Computed values

According to DD-RSH-CAM, Mg3SrO4 [Cmmm, #65] has a computed minimum direct band gap of 6.356 eV.